a-Ga-Zn-O (cation ratio Ga:Zn = 5:1), O atom (neighbours Ga at 1.87 Å (which has 5 O), Ga at 1.95 Å (6 O), Ga at 1.98 Å (5 O), Ga at 2.34 Å (4 O); 3.74 Å from the defect) at an O vacancy (charge 0; the missing O was bonded to 3 Ga; nearest metals Ga at 1.5 Å, Ga at 1.6 Å, Ga at 2.2 Å, Ga at 3.1 Å and Zn at 3.5 Å) by r2SCAN with half a core hole (remark: such values missed their lab check; a learned potential made the glass) -> O K-edge XAS onset shift vs. the same atom in the defect-free structure -0.58 eV, shift in the center of gravity of the O K-edge absorption relative to the same atom without the defect -0.33 eV
amorphous Ga-Zn oxide (Ga:Zn = 1:5), O atom (neighbours Ga at 1.84 Å (which has 4 O), Zn at 1.87 Å (3 O), Zn at 1.94 Å (4 O); 2.41 Å from the defect) at an O vacancy (charge +2; the missing O was bonded to 1 Ga and 3 Zn; nearest metals Zn at 2.1 Å, Zn at 2.2 Å, Zn at 2.3 Å, Ga at 2.4 Å and Zn at 3.5 Å) by r2SCAN with a full core hole (remark: such values missed their lab check; a learned potential made the glass; includes a lasting rearrangement of the glass) -> O K-edge XAS onset shift vs. the same atom in the defect-free structure -0.16 eV, shift in the center of gravity of the O K-edge absorption relative to the same atom without the defect 0.02 eV
a-Ga-Zn-O (cation ratio Ga:Zn = 2:1), O atom (neighbours Ga at 1.82 Å (which has 4 O), Ga at 1.91 Å (4 O), Ga at 1.92 Å (4 O); 1.72 Å from the defect) at an O vacancy (charge +2; the missing O was bonded to 2 Ga and 1 Zn; nearest metals Ga at 1.8 Å, Zn at 2.3 Å, Ga at 2.4 Å, Ga at 3.1 Å and Ga at 3.1 Å) by r2SCAN with half a core hole (remark: such values missed their lab check; a learned potential made the glass) -> O K-edge XAS onset shift vs. the same atom in the defect-free structure 0.34 eV, shift in the center of gravity of the O K-edge absorption relative to the same atom without the defect -0.09 eV
amorphous mixed oxide of indium, gallium and zinc in the atomic proportions 1:3:6, O atom (neighbours Zn at 1.85 Å (which has 3 O), Ga at 1.96 Å (5 O), Zn at 1.98 Å (4 O), Zn at 2.10 Å (4 O); 3.27 Å from the defect) at an O vacancy (charge 0; the missing O was bonded to 4 Zn; nearest metals Zn at 1.6 Å, Zn at 1.8 Å, Zn at 1.9 Å, Zn at 2.6 Å and Ga at 3.5 Å) by LAK with a full core hole on r2SCAN geometries (remark: such values missed their lab check; a learned potential made the glass) -> O K-edge XAS onset shift vs. the same atom in the defect-free structure -0.17 eV, shift in the center of gravity of the O K-edge absorption relative to the same atom without the defect 0.13 eV
amorphous mixed oxide of indium, gallium and zinc in the atomic proportions 5:1:6, O atom (neighbours Zn at 2.01 Å (which has 4 O), In at 2.09 Å (4 O), In at 2.24 Å (5 O), In at 2.28 Å (6 O); 2.61 Å from the defect) at an O vacancy (charge 0; the missing O was bonded to 3 In and 1 Zn; nearest metals Zn at 1.6 Å, In at 2.1 Å, In at 2.3 Å, In at 2.8 Å and In at 2.9 Å) by r2SCAN with a full core hole (remark: such values missed their lab check; a learned potential made the glass) -> O K-edge XAS onset shift vs. the same atom in the defect-free structure -0.39 eV, shift in the center of gravity of the O K-edge absorption relative to the same atom without the defect -0.18 eV
amorphous InGaZnO4 cooled from the melt at 3 K/ps, O atom (of a hydroxyl; neighbours Ga at 1.88 Å (which has 4 O), In at 2.18 Å (6 O); H at 0.997 Å; 1.0 Å from the defect) at interstitial H (charge +1; as a hydroxyl; nearest metals Ga at 2.3 Å, In at 2.5 Å, In at 2.8 Å, In at 3.1 Å and Zn at 3.2 Å) by r2SCAN with half a core hole (remark: such values missed their lab check; a learned potential made the glass) -> O K-edge XAS onset shift vs. the same atom in the defect-free structure 1.69 eV, shift in the center of gravity of the O K-edge absorption relative to the same atom without the defect 1.62 eV
amorphous In-Ga-Zn oxide (In:Ga:Zn = 2:3:1), O atom (of a hydroxyl; neighbours Ga at 1.87 Å (which has 4 O), Ga at 2.26 Å (5 O), In at 2.32 Å (6 O); H at 0.993 Å; 0.99 Å from the defect) at interstitial H (charge +1; as a hydroxyl; nearest metals Zn at 2.3 Å, Zn at 2.4 Å, Ga at 2.4 Å, Ga at 2.5 Å and In at 3.0 Å) by r2SCAN with a full core hole (remark: such values missed their lab check; a learned potential made the glass) -> O K-edge XAS onset shift vs. the same atom in the defect-free structure 1.78 eV, shift in the center of gravity of the O K-edge absorption relative to the same atom without the defect 1.10 eV
amorphous mixed oxide of indium, gallium and zinc in the atomic proportions 3:2:1, O atom (neighbours In at 2.08 Å (which has 4 O), In at 2.10 Å (6 O), In at 2.11 Å (5 O), In at 2.23 Å (6 O); 2.82 Å from the defect) at an O vacancy (charge +2; the missing O was bonded to 4 In; nearest metals In at 2.4 Å, In at 2.6 Å, In at 2.6 Å, In at 2.7 Å and Ga at 3.8 Å) by r2SCAN with half a core hole (remark: such values missed their lab check; a learned potential made the glass) -> O K-edge XAS onset shift vs. the same atom in the defect-free structure -0.08 eV, shift in the center of gravity of the O K-edge absorption relative to the same atom without the defect -0.08 eV
amorphous In-Ga-Zn oxide (In:Ga:Zn = 4:1:1), O atom (neighbours Ga at 1.86 Å (which has 4 O), Zn at 2.02 Å (4 O), In at 2.24 Å (5 O), In at 2.43 Å (6 O); 2.14 Å from the defect) at an O vacancy (charge +2; the missing O was bonded to 2 In and 1 Ga; nearest metals In at 2.0 Å, Ga at 2.1 Å, In at 2.7 Å, Zn at 3.1 Å and Ga at 3.1 Å) by LAK with a full core hole on r2SCAN geometries (remark: such values missed their lab check; a learned potential made the glass) -> O K-edge XAS onset shift vs. the same atom in the defect-free structure 0.06 eV, shift in the center of gravity of the O K-edge absorption relative to the same atom without the defect -0.50 eV
a-In-Ga-O (cation ratio In:Ga = 3:1), O atom (neighbours Ga at 1.96 Å (which has 4 O), Ga at 1.97 Å (4 O), In at 2.17 Å (4 O); 2.24 Å from the defect) at an O vacancy (charge +2; the missing O was bonded to 3 In and 1 Ga; nearest metals Ga at 2.0 Å, In at 2.3 Å, In at 2.7 Å, In at 2.8 Å and In at 3.1 Å) by r2SCAN with half a core hole (remark: such values missed their lab check; a learned potential made the glass) -> O K-edge XAS onset shift vs. the same atom in the defect-free structure 0.30 eV, shift in the center of gravity of the O K-edge absorption relative to the same atom without the defect 0.11 eV
amorphous mixed oxide of indium, gallium and zinc in the atomic proportions 1:4:1, O atom (of a hydroxyl; neighbours Ga at 1.85 Å (which has 4 O), In at 2.22 Å (6 O); H at 0.969 Å; 0.97 Å from the defect) at interstitial H (charge +1; as a hydroxyl; nearest metals Ga at 2.5 Å, In at 2.7 Å, Ga at 2.8 Å, In at 3.1 Å and Ga at 3.2 Å) by r2SCAN with half a core hole (remark: such values missed their lab check; a learned potential made the glass) -> O K-edge XAS onset shift vs. the same atom in the defect-free structure 2.33 eV, shift in the center of gravity of the O K-edge absorption relative to the same atom without the defect 1.34 eV
amorphous mixed oxide of indium, gallium and zinc in the atomic proportions 1:1:2, O atom (of those within 4 Å) whose 1s level changes most at an O vacancy (charge +2) by r2SCAN with half a core hole (remark: such values missed their lab check; a learned potential made the glass; some sites aren't minima in HSE06; most sites include a lasting rearrangement of the glass) -> average defect-induced shift in the oxygen K-edge absorption onset over 35 sites, each referenced to the same atom without the defect -0.25 eV, displacement of the oxygen K-edge absorption threshold energy from the same atom's defect-free value, minimum over 35 sites -1.12 eV, defect-induced shift of the O K-edge XAS onset for the same atom (highest of 35 sites) 0.87 eV, 1σ width of the distribution of O K-edge absorption onset shifts over 35 sites 0.45 eV, O K-edge onset shift relative to the same atom without the defect, averaged over the 3 sites bonded to 1 Ga and 2 Zn -0.67 eV, O K-edge onset shift relative to the same atom without the defect, averaged over the 5 sites bonded to 1 Ga and 3 Zn 0.12 eV
amorphous In-Zn oxide (In:Zn = 1:1), hydroxyl's O at interstitial H (charge +1) by r2SCAN with a full core hole (remark: such values missed their lab check; a learned potential made the glass; some sites aren't minima in HSE06; some sites include a lasting rearrangement of the glass) -> defect-induced shift of the O K-edge XAS onset for the same atom (highest of 28 sites) 2.27 eV, 1σ width of the distribution of O K-edge absorption onset shifts over 28 sites 0.31 eV, O K-edge onset shift relative to the same atom without the defect, averaged over the 9 sites bonded to 2 In and 1 Zn 1.74 eV, averaged shift in the absorption threshold energy of the O K edge relative to the same atom without the defect, 8 sites bonded to 3 In 1.89 eV, O K-edge onset shift relative to the same atom without the defect, averaged over the 6 sites bonded to 1 In and 2 Zn 1.94 eV, averaged shift in the absorption threshold energy of the O K edge relative to the same atom without the defect, 4 sites bonded to 3 Zn 1.72 eV
amorphous In-Zn oxide (In:Zn = 1:2), O atom (neighbours Zn at 1.83 Å (which has 3 O), Zn at 2.07 Å (4 O), Zn at 2.08 Å (4 O), Zn at 2.09 Å (4 O); 2.38 Å from the defect) at an O vacancy (charge +2; the missing O was bonded to 1 In and 3 Zn; nearest metals Zn at 2.1 Å, Zn at 2.3 Å, In at 2.6 Å, Zn at 2.9 Å and Zn at 2.9 Å) by r2SCAN with a full core hole (remark: such values missed their lab check; a learned potential made the glass) -> O K-edge XAS onset shift vs. the same atom in the defect-free structure -0.60 eV, shift in the center of gravity of the O K-edge absorption relative to the same atom without the defect -0.52 eV
a-In-Ga-O (cation ratio In:Ga = 1:2), O atom (neighbours Ga at 1.80 Å (which has 4 O), Ga at 1.83 Å (4 O), In at 2.22 Å (4 O); 3.0 Å from the defect) at an O vacancy (charge 0; the missing O was bonded to 1 In and 3 Ga; nearest metals In at 1.8 Å, Ga at 1.9 Å, Ga at 2.3 Å, Ga at 2.3 Å and Ga at 3.2 Å) by r2SCAN with half a core hole (remark: such values missed their lab check; a learned potential made the glass) -> O K-edge XAS onset shift vs. the same atom in the defect-free structure -0.66 eV, shift in the center of gravity of the O K-edge absorption relative to the same atom without the defect 0.13 eV
amorphous mixed oxide of indium, gallium and zinc in the atomic proportions 1:3:2, O atom (of a hydroxyl; neighbours In at 2.09 Å (which has 5 O), In at 2.16 Å (6 O); H at 0.986 Å; 0.99 Å from the defect) at interstitial H (charge +1; as a hydroxyl; nearest metals Ga at 2.4 Å, In at 2.5 Å, In at 2.5 Å, Zn at 2.7 Å and Ga at 2.9 Å) by r2SCAN with half a core hole (remark: such values missed their lab check; a learned potential made the glass) -> O K-edge XAS onset shift vs. the same atom in the defect-free structure 2.36 eV, shift in the center of gravity of the O K-edge absorption relative to the same atom without the defect 1.96 eV
amorphous In-Ga-Zn oxide (In:Ga:Zn = 1:2:1), O atom (neighbours Ga at 1.88 Å (which has 4 O), In at 2.07 Å (4 O), Zn at 2.09 Å (4 O), Ga at 2.11 Å (5 O); 2.47 Å from the defect) at an O vacancy (charge +2; the missing O was bonded to 2 In, 1 Ga and 1 Zn; nearest metals Ga at 2.1 Å, In at 2.3 Å, Zn at 2.6 Å, In at 3.1 Å and Zn at 3.3 Å) by r2SCAN with half a core hole (remark: such values missed their lab check; a learned potential made the glass) -> O K-edge XAS onset shift vs. the same atom in the defect-free structure -0.57 eV, shift in the center of gravity of the O K-edge absorption relative to the same atom without the defect -0.42 eV
a-Ga-Zn-O (cation ratio Ga:Zn = 1:1), O atom (of a hydroxyl; neighbours Zn at 1.94 Å (which has 4 O), Zn at 2.08 Å (4 O), Zn at 2.20 Å (4 O); H at 0.968 Å; 0.97 Å from the defect) at interstitial H (charge +1; as a hydroxyl; nearest metals Zn at 2.3 Å, Zn at 2.4 Å, Zn at 2.4 Å, Zn at 2.6 Å and Ga at 3.6 Å) by r2SCAN with half a core hole (remark: such values missed their lab check; a learned potential made the glass) -> O K-edge XAS onset shift vs. the same atom in the defect-free structure 2.31 eV, shift in the center of gravity of the O K-edge absorption relative to the same atom without the defect 1.37 eV
a-In-Zn-O (cation ratio In:Zn = 1:5), O atom (of a hydroxyl; neighbours Zn at 1.99 Å (which has 4 O), Zn at 2.07 Å (4 O), In at 2.17 Å (5 O); H at 1.022 Å; 1.02 Å from the defect) at interstitial H (charge +1; as a hydroxyl; nearest metals Zn at 2.4 Å, Zn at 2.5 Å, Zn at 2.5 Å, Zn at 2.6 Å and In at 2.7 Å) by r2SCAN with half a core hole (remark: such values missed their lab check; a learned potential made the glass) -> O K-edge XAS onset shift vs. the same atom in the defect-free structure 1.51 eV, shift in the center of gravity of the O K-edge absorption relative to the same atom without the defect 1.56 eV
amorphous mixed oxide of indium, gallium and zinc in the atomic proportions 2:1:2, O atom (of those within 4 Å) whose 1s level changes most at an O vacancy (charge +2) by r2SCAN with a full core hole (remark: such values missed their lab check; a learned potential made the glass; some sites include a lasting rearrangement of the glass) -> O K-edge onset shift relative to the same atom without the defect, averaged over the 3 sites bonded to 2 In and 2 Zn -0.35 eV, O K-edge onset shift relative to the same atom without the defect, averaged over the 3 sites bonded to 3 In and 1 Zn 0.13 eV, O K-edge XANES onset-energy shift relative to the defect-free host at the same atom, averaged over the 4 sites coordinated by 1 In, 1 Ga and 1 Zn -0.05 eV, average shift in the center of gravity of the O K-edge absorption spectrum relative to the same atom without the defect (31 sites) -0.05 eV, defect-induced shift of the O K-edge XAS centroid for the same atom (lowest of 31 sites) -0.65 eV, maximum signed shift among 31 sites of the O K-edge NEXAFS centroid from that of the same atom in the defect-free cell 0.54 eV
amorphous Ga-Zn oxide (Ga:Zn = 1:2), O atom (of a hydroxyl; neighbours Ga at 1.90 Å (which has 4 O), Ga at 2.24 Å (5 O), Zn at 2.28 Å (4 O); H at 0.979 Å; 0.98 Å from the defect) at interstitial H (charge +1; as a hydroxyl; nearest metals Ga at 2.4 Å, Zn at 2.5 Å, Zn at 2.5 Å, Zn at 2.7 Å and Zn at 2.7 Å) by r2SCAN with a full core hole (remark: such values missed their lab check; a learned potential made the glass; includes a lasting rearrangement of the glass) -> O K-edge XAS onset shift vs. the same atom in the defect-free structure 1.66 eV, shift in the center of gravity of the O K-edge absorption relative to the same atom without the defect 0.91 eV
amorphous form of Ga2O3, O atom (neighbours Ga at 1.75 Å (which has 3 O), Ga at 1.81 Å (4 O); 2.66 Å from the defect) at an O vacancy (charge +2; the missing O was bonded to 3 Ga; nearest metals Ga at 2.4 Å, Ga at 2.5 Å, Ga at 2.7 Å, Ga at 3.1 Å and Ga at 3.7 Å) by LAK with a full core hole on r2SCAN geometries (remark: such values missed their lab check; a learned potential made the glass; includes a lasting rearrangement of the glass) -> O K-edge XAS onset shift vs. the same atom in the defect-free structure -2.58 eV, shift in the center of gravity of the O K-edge absorption relative to the same atom without the defect -0.47 eV
amorphous mixed oxide of indium, gallium and zinc in the atomic proportions 5:1:3, O atom (of a hydroxyl; neighbours Ga at 1.97 Å (which has 4 O), In at 2.16 Å (5 O), Zn at 2.35 Å (5 O); H at 0.994 Å; 0.99 Å from the defect) at interstitial H (charge +1; as a hydroxyl; nearest metals Ga at 2.3 Å, In at 2.5 Å, Ga at 2.8 Å, In at 2.9 Å and Zn at 3.0 Å) by r2SCAN with a full core hole (remark: such values missed their lab check; a learned potential made the glass; includes a lasting rearrangement of the glass) -> O K-edge XAS onset shift vs. the same atom in the defect-free structure 1.55 eV, shift in the center of gravity of the O K-edge absorption relative to the same atom without the defect 1.07 eV